| Compound | Symmetry | Case | Method | Remark | Result |
|---|---|---|---|---|---|
| hexagonal Zr3CN2 | P-6m2 | C_i⁰, 36-atom simulation cell, with respect to the elemental phases | PBEsol | - | defect formation energy 3.6 eV |
| monoclinic niobium phosphide | P2_1/m | - | PBEsol | - | volume 15 A^3/atom |
| monoclinic MoSi2O6 | C2/c | Si_Mo⁰, 36-atom simulation cell, with respect to the elemental phases | r2SCAN | - | defect formation energy -1.9 eV |
| tetragonal PtPdCu6 | P4/mmm | Pd_Pt⁰, 32-atom simulation cell, with respect to the elemental phases | MS-B86bl | doubtful: it includes the strain energy of another functional's geometry | defect formation energy 0.2 eV |
| monoclinic ZrTiSe2Te2 | Pm | atomically thin sheet, 2 monolayers | LDA | - | workfunction 5.3 eV |
| orthorhombic Ti3VO8 | Immm | - | WC | - | total magnetic moment per atom 0.1 Bohr magnetons per atom |
| monoclinic LuSc3Ge4 | Cm | - | r2SCAN | - | isotropic aggregate VS 3.142 km s⁻¹; elastic Debye temperature θD 384.6 K |
| tetragonal ScCu6Si2 | P4/mmm | - | SG4 | - | density of states within about 0.4 eV of the Fermi energy 0.346 states/eV per atom |
| RbNa2Bi | Pmmn | (100) surface, 10.9 Å film | HISS | - | ionization energy 3.4 eV |
| Ta2WTiC4 | - | slab cut parallel to the (100) plane, thickness ≈ 9 Å | MS-B86bl | doubtful | density of states within about 0.2 eV of the Fermi energy 0.386 states/eV per atom |
| monoclinic gallium(III) selenide | - | Hg_Ga (site 2 of 2), 1 of 20 replaced | OFR2 | doubtful: the moment doesn't fit the electron count, so bands are partly filled on this k-mesh | net μ_spin per cell 0.773 μB; largest on-site spin moment 0.200 μB |
| trigonal NaCu4Se2S2 | P3m1 | - | PET-OMat-S (machine-learned potential) | - | volume 18 A^3/atom |